PBEsol run on Hf₅Zr₃C₈ in P3m1, substitutional vanadium on the Zr site (site 2 of 3), 1 in 9 finished: substitution energy = 1.59 eV
r²SCAN-L run on NbReS4 in P-1, V substituting for Nb, 1 in 6 (remark: doubtful: it includes the strain energy of another functional's geometry) finished: substitution energy = 0.43 eV
r2SCAN run on Ti3CrN4 in Pmmm, W substituting for Ti (site 2 of 2), 1 in 12 finished: substitution energy = 3.81 eV
r2SCAN run on Sr₃Ag₁₁ in C2/m, point defect Y_Sr (16-fold site), 1 in 6 finished: substitution energy = 0.10 eV
LDA run on Cu₂SiSe₃ in Imm2, point defect Cl_Se (next to 3 Cu and 1 Si), 1 in 15 (remark: doubtful: it includes the strain energy of another functional's geometry) finished: substitution energy = 0.27 eV
r2SCAN run on In₂Se in P6₃/mmc, point defect Pb_In, 1 in 16 finished: substitution energy = 0.51 eV
PET-OMat-S (machine-learned potential) run on MgMoIr₂ in P4/mmm, point defect Ru_Ir, 1 in 16 finished: substitution energy = 0.83 eV
PET-OMat-S+D3(BJ) (machine-learned potential) run on ZrTiSn₂Se₈ in P3m1, point defect Pb_Sn (site 2 of 2), 1 in 6 finished: substitution energy = 1.10 eV
r2SCAN run on Hf₂Ti₂GeSi₇ in C2, point defect Al_Ge, 1 in 4 finished: substitution energy = 0.08 eV
HSE06 run on YCu₂Al₃ in P6/mmm, point defect Zn_Al, 1 in 18 finished: substitution energy = -0.02 eV
HSE06 run on In₄GaAlSb₆ in C2, point defect Cd_In (site 2 of 4), 1 in 12 (remark: doubtful: the cells may differ in a second way, such as a distortion that only some of them made, so their differences needn't come from the stated change) finished: substitution energy = -0.01 eV
r²SCAN+D3(BJ)-ATM run on Ca₄IrO₆ in R-3c, point defect In_Ir, 1 in 4 (remark: doubtful: it includes the strain energy of another functional's geometry) finished: substitution energy = -1.35 eV